rutile GeO2 (space group P42/mnm), substitutional aluminum impurity at the germanium site (AlGe), charge state -1, free-carrier scattering neglected, directionally averaged
functional: HSE06 (partly with r2SCAN force constants) + T-matrix and Boltzmann transport
remark: the same calculation in r2SCAN missed its lab check on dopants that give free carriers; the defect's scattering is probably a little low
lattice thermal conductivity at 300 K (1e17 defects/cm³): 52.5 W/(m K)
lattice thermal conductivity at 300 K (1e18 defects/cm³): 52.4 W/(m K)
lattice thermal conductivity at 300 K (1e19 defects/cm³): 52.0 W/(m K)
lattice thermal conductivity at 300 K (1e20 defects/cm³): 48.9 W/(m K)
lattice thermal conductivity at 300 K (1e21 defects/cm³): 35.4 W/(m K)

Au (space group Fm-3m), exchange of a solute Cr atom with a neighboring Au vacancy, hop length 2.92 Å, hop vector (0, 0.5, 0.5) in units of the lattice vectors a, b, c
functional: DFT-PBEsol
remark: not checked against measurements
energy barrier: 0.86 eV

an isolated pair of neutral C and Ta atoms, lowest electronic state found, relative to the separate atoms
functional: scalar-relativistic r2SCAN
remark: not checked against measurements
interaction energy (0.2 Å apart): 6994.0 eV
interaction energy (0.25 Å apart): 4251.1 eV
interaction energy (0.3 Å apart): 2767.6 eV
interaction energy (0.35 Å apart): 1868.1 eV
interaction energy (0.4 Å apart): 1291.6 eV
interaction energy (0.45 Å apart): 915.6 eV

reaction Al(CH3CH(CH2)CH3)3* → Al(CH3CH(CH2)CH3)2* + CH3CH(CH2)CH3* on Al-terminated θ-CuAl2(001) precovered with 1.6 acac per nm², 1.83 nm² cell, acac: acetylacetonate
functional: harmonic transition-state theory on r2SCAN+rVV10//rev-vdW-DF2
remark: the same calculation in rev-vdW-DF2 missed its lab check on clean surfaces' barriers; only an estimate, as no saddle converged; may be too fast, as any rise to the separated fragments isn't counted
log10 of the forward rate constant in s⁻¹ (200 °C): 7.3
log10 of the forward rate constant in s⁻¹ (300 °C): 8.2
log10 of the forward rate constant in s⁻¹ (400 °C): 8.9
log10 of the reaction probability per collision from the gas (300 °C, if the layer doesn't block it): -2.0

gaseous Zn(OtBu), name: (tert-butoxo)zinc
functional: ωB97X-D3(BJ)
Zn-O distance: 1.825 Å

elementary step CH3C(CH2)CHC(CH3)CH2O* + O* → CH3C(CH)CHC(CH3)CH2O* + OH* on Ru(0001)
functional: optB88-vdW//rev-vdW-DF2
remark: the same calculation in rev-vdW-DF2 missed its lab check
activation barrier from the separately adsorbed reactants: 1.48 eV

Na adatom defect in free-standing monolayer MoSe2 (2H phase)
functional: dielectric-dependent range-separated hybrid r2SCAN
most stable charge with Fermi level in mid gap: 1 e
highest stable charge: 1 e
lowest stable charge: 0.00 e

gas-phase dissociative electron attachment e⁻ + Zn(allyl)2 → Zn(allyl) + allyl⁻
functional: B2GP-PLYP-D3(BJ)//ωB97X-D3(BJ)
remark: not checked against measurements
thermochemical threshold energy at 0 K: 1.86 eV

amorphous Ga-Zn oxide (Ga:Zn = 1:5), H atom (of a hydroxyl; nearest O at 1.003 and 1.71 Å; its O has Zn at 1.94 Å (which has 4 O), Zn at 2.05 Å (4 O), Zn at 2.07 Å (4 O)) at interstitial H (charge +1; as a hydroxyl; nearest metals Zn at 2.4 Å, Zn at 2.4 Å, Zn at 2.6 Å, Zn at 2.8 Å and Zn at 2.8 Å)
functional: LAK on r2SCAN geometries
remark: such values missed their lab check, which had only other elements; a learned potential made the glass; includes a lasting rearrangement of the glass
quadrupole coupling C_Q of ²H: 0.186 MHz
field-gradient asymmetry η: 0.06

tetragonal rutile SnO2, substitutional zinc impurity at the tin site (ZnSn)
functional: hybrid DFT (HSE06)
distance from the Zn atom to its nearest neighbour, O (charge +1): 1.89 Å
displacement of the Zn atom from the lattice site (charge +1): 0.46 Å
distance from the Zn atom to its nearest neighbour, O (charge -1): 2.05 Å
displacement of the Zn atom from the lattice site (charge -1): 0.00 Å
distance from the Zn atom to its nearest neighbour, O (charge -2): 2.09 Å
displacement of the Zn atom from the lattice site (charge -2): 0.01 Å

free-standing HfO2 slab (parent phase: tetragonal P42/nmc, orientation: (110), cation layers: 6), indexed using lattice constants 3.6 × 3.6 × 5.2 Å, uncoated, symmetry-restricted variable-cell relaxation in plane, as-cut area basis
functional: r2SCAN+rVV10
remark: not checked against measurements; keeps its phase only while its symmetry is held; the k-mesh can miss a band edge
electron affinity (from the bulk band edge, mean of both faces): 3.23 eV

indium gallium oxide (amorphous, 1 In per 1 Ga), H atom (of a hydroxyl; nearest O at 0.980 and 2.09 Å; its O has Ga at 1.89 Å (which has 4 O), In at 2.30 Å (6 O), In at 2.46 Å (5 O)) at interstitial H (charge -1; as a hydroxyl; nearest metals Ga at 2.4 Å, In at 2.6 Å, In at 2.7 Å, Ga at 2.8 Å and Ga at 2.9 Å)
functional: DFT (r2SCAN)
remark: such values missed their lab check, which had only other elements; a learned potential made the glass; the structure isn't a minimum in HSE06; metals trap two of the electrons, and in HSE06 such forms are almost never as stable as charge +1; includes a lasting rearrangement of the glass
quadrupole coupling C_Q of ²H: 0.254 MHz
field-gradient asymmetry η: 0.06

gaseous CoHF⁺, triplet, cation of: fluorohydridocobalt
functional: ωB97X-D3(BJ)
Co-H distance: 1.490 Å
Co-F distance: 1.666 Å
F-Co-H angle: 91 degrees

clean TiN(100), C atom (bonded to H, 2 C and Ru; one of 5 alike) of intact adsorbed (benzene)(1,3-cyclohexadiene)ruthenium, 0.86 nm⁻² coverage
functional: RPBE ΔSCF on r2SCAN+rVV10 geometries
remark: its lab check passed, but had no case like this; partly dissociated, with a bond stretched by over 18%
core-level C 1s binding energy (from the Fermi level, calibrated to one measured line): 284.48 eV

F-43m 3C-SiC with 1.56% P occupancy of the Si site (7.6×10²⁰ cm⁻³), neutral dopants in a periodic supercell, undoped r2SCAN lattice parameters, without SOC
functional: LAK on r2SCAN geometries
remark: not checked against measurements
shift of the valence band edge on doping (aligned at the host's cores): -0.021 eV
spectral weight kept by the valence band edge: 98 %
share of the valence band edge on P: 0.3 %
shift of the conduction band edge on doping (aligned at the host's cores): -0.055 eV
spectral weight kept by the conduction band edge: 99 %
share of the conduction band edge on P: 2.7 %

α-cristobalite SiO2 (101) with silanol number α_OH = 4.9 nm⁻² (single silanols), surface Si atom (bonded to 4 O, and to C of the adsorbate; 1.6 Å below the adsorbate-free surface's top heavy atom) beside intact adsorbed CH2, 0.61 nm⁻² coverage
functional: HSE06 ΔSCF on r2SCAN+rVV10 geometries
remark: its lab check passed, but had no case like this; at best metastable, as a reacted form is lower
core-level Si 2p3/2 binding energy (from the vacuum level of the adsorbate-free surface, calibrated to one measured line): 107.68 eV
core-level Si 2p3/2 binding-energy shift (relative to the substrate's own line): -1.02 eV

removal of one fluorine atom from an isolated SiHFBrI molecule to leave SiHBrI
functional: CCSD(T)//ωB97X-D3(BJ)
remark: not checked against measurements
bond dissociation energy at 0 K: 6.44 eV

amorphous Al2O3 with 7.2 OH/nm², thiophene adsorbed, 1.11 nm² periodic slab model
functional: r2SCAN+rVV10
remark: includes a surface proton's move; one patch of a glass that a learned potential made; the slab has a lower form
shortest distance from the molecule's C to the surface's H: 2.24 Å
net Bader charge of the adsorbed molecule: 0.03 e

the gas-phase reaction Al(SiH3)3 → Al(SiH3)2 + SiH3
functional: ωB97M-V//PBE0-D3(BJ)
remark: not checked against measurements
bond dissociation enthalpy at 298 K: 283.6 kJ/mol
Gibbs energy of reaction at 298 K and 1 bar: 243 kJ/mol
Gibbs energy of reaction at 500 K and 1 bar: 214 kJ/mol
Gibbs energy of reaction at 700 K and 1 bar: 185 kJ/mol

MoN (space group Pnma), Ti migration by the vacancy mechanism, on Mo's site, paired with a vacancy of Mo, axes b < c < a
functional: DFT (r2SCAN)
remark: this method missed its lab check; the perfect host can distort, which makes this less sure
activation energy of diffusion at a fixed vacancy concentration: 2.56 eV

blue gold (In2Au), structure optimized with r2SCAN
functional: LAK
product ρλ of resistivity and mean free path (constant mean free path): 11.4 ×10⁻¹⁶ Ω m²

low-density a-InGaZnO4 (ρ = 4.75 g/cm³), O atom (bonded to 1 Ga and 3 Zn; 3.24 Å from the defect) at interstitial H (charge -1; as a hydroxyl; nearest metals Ga at 2.4 Å, Ga at 2.5 Å, Zn at 2.5 Å, Zn at 3.2 Å and In at 3.4 Å)
functional: DFT (r2SCAN)
remark: such values missed their lab check; a learned potential made the glass; metals trap two of the electrons, and in HSE06 such forms are almost never as stable as charge +1; includes a lasting rearrangement of the glass
quadrupole coupling C_Q of ¹⁷O: -1.99 MHz
field-gradient asymmetry η: 0.36

CH2N(a) → HCN(a) + H(a) on RhAl(110)-Al/Rh
functional: r2SCAN+rVV10//rev-vdW-DF2
remark: the same calculation in rev-vdW-DF2 missed its lab check
activation barrier from the adsorbed reactant: 1.11 eV

subsurface interstitial O under the Ni-terminated δ-Ni2Si(100) surface, axes b < a < c, the most weakly bound atom of an adsorbed layer of 5.7 O atoms/nm² (3 per cell), with the others left on the surface, most stable site 2.15 to 4.3 Å deep
functional: RPBE on rescaled rev-vdW-DF2 geometries
remark: the same calculation in rev-vdW-DF2 missed its lab check on pure metals; reference state: metastable, as a structure with a displaced host atom lies lower
energy relative to O on the surface: 2.44 eV